Simulation summary

Task: estimate the PBEsol on r2SCAN+rVV10 geometries result for a free-standing (110) film of 5 cation layers cut from polar orthorhombic (Pmn21) HfO2 (indexed on a 3.4 × 5.1 × 3.8 Å cell, with 4 H2O taken up on each face per 47 Å² cell) (remark: not checked against measurements; sensitive to the arrangement of H).
Answer: absolute difference in E_vac between the top and bottom surfaces 0.01 eV

Task: estimate the LDA on r2SCAN+rVV10 geometries result for a substrate-free ZrO₂ film 8 cation layers thick, cut parallel to the (100) plane of the tetragonal P42/nmc crystal (indexed on a 3.6 × 3.6 × 5.2 Å cell, with 5 H2O taken up on each face per 37 Å² cell) (remark: not checked against measurements; some molecules are loosely bound and turn easily; sensitive to the arrangement of H).
Answer: absolute difference in E_vac between the top and bottom surfaces 0.01 eV